First-principles data

compound; symmetry; system; functional; ΔHf [eV per atom]
GdZrTc4; P-3m1; -; DFT-r2SCAN; -0.21
Na2FeF4; Cm; -; r²SCAN+rVV10; -2.70
CrTiO4; I4_1/a; -; r²SCAN+U; -2.64
rubidium ferrite; I-42d; -; DFT-PBE; -1.50
ScB2C; Pbam; -; DFT-PBE; -0.58
lead bismuth oxybromide; Cmcm; -; vdW-DF3-opt2; -1.32
Rb3MnBr5; I4/mcm; -; r²SCAN+U+rVV10; -1.76
Na2NiO2; Cmc21; no spin; r²SCAN+rVV10; -1.41